Pd2CuSn (space group Fm-3m), compare: mixture by LDA against the same mixture → energy above the competing phase assemblage in the local-density approximation 19 meV per atom